Calculated properties

Compound, Case, Theory, Shortest bond length from Zn to the ligand's phosphoryl O [Å], Longest bond length from Zn to the ligand's phosphoryl O [Å], Minimum Zn–O(H2O) bond distance [Å], max. zinc–water bond length r(Zn–Ow) [Å]
aqueous [Zn(C2H5O7P2)(H2O)4]⁻, "octahedral, singlet, ligand bound by 2 phosphoryl O, protonated at alcohol O and phosphoryl O; ligand, in any protonation state: 1-hydroxyethane-1,1-diphosphonate", B3LYP-D4/C-PCM with no outer waters, 2.049, 2.095, 2.141, 2.178